Calculated properties

single B atom on free-standing 1H-WS₂ (monolayer), two S vacancies, one per face, at the shortest possible distance by transition-state theory on HSE06-D3(BJ) on r2SCAN+rVV10 geometries (remark: not checked against measurements; bonds of the sheet break open; only between two bound sites, not for getting free; leaving the opening costs more; rough, by a factor of ten or more; no tunnelling) => log10 of the rate of crossing the barrier through the sheet in s⁻¹ (from where it lands, 25 °C) -0.2, log10 of the rate of crossing the barrier through the sheet in s⁻¹ (from where it lands, 400 °C) 7.2
single F atom on freestanding graphene with a pore formed by removing one C₆ ring and replacing the 6 edge atoms with O by transition-state theory on rev-vdW-DF2 on r2SCAN+rVV10 geometries (remark: not checked against measurements; an electronic state is unsure; rough, by a factor of ten or more; no tunnelling) => log10 of the rate of crossing the barrier through the sheet in s⁻¹ (from where it lands, 25 °C) -14.0, log10 of the rate of crossing the barrier through the sheet in s⁻¹ (from where it lands, 400 °C) 1.4